First-principles data

Calculations on ordered H3In0.5Ga0.5NF3 (space group Cm, #8) with PBEsol yield an energy of mixing from H3GaNF3 and H3InNF3 in the Aem2 structure of -1.056 meV/atom.